the gas-phase dissociative electron attachment e⁻ + SeMe(vinyl) → SeMe + C2H3⁻
functional: r2SCAN-D4//ωB97X-D3(BJ)
remark: not checked against measurements
thermochemical threshold at 0 K: 2.52 eV

gas-phase reaction e + RuCl2(CO)3 → RuCl(CO)3 + Cl⁺ + 2e
functional: B2GP-PLYP-D3(BJ)//ωB97X-D3(BJ)
remark: not checked against measurements
thermochemical threshold at 0 K: 15.91 eV